Simulation summary

r2SCAN and r2SCAN+rVV10 gives Mg2HgTe3 [Cc] a highest polar LO phonon frequency of 280 cm-1.